DFT results

We ran TASK on interstitial O near the interface of amorphous ZrO2 on amorphous Al2O3 (1.2 Å into the amorphous Al2O3 from interface 2, bonded to 1 Al + 1 O + 1 Zr at charge 0, bonded to 2 Al + 1 Zr at charge -2) (remark: one site in one model; a metastable level in HSE06; the defect moves or rebonds away from this site; not converged with the cell's size; its depth differs with its charge; the same calculation in HSE06 missed its lab check) and found that its E(-1/-2) − EV, with EV of amorphous ZrO2 is 1.06 eV. When O vacancy decorated with 2 H atoms near the amorphous ZrO2/amorphous SiO2 interface (0.3 Å into the amorphous ZrO2 from interface 1) is calculated with TASK (remark: one site in one model; a metastable level in HSE06; the passivant doesn't stay bonded at the defect; the defect moves or rebonds away from this site; the same calculation in HSE06 missed its lab check), the E(+3/+2) − EV, with EV of amorphous ZrO2 is 1.05 eV.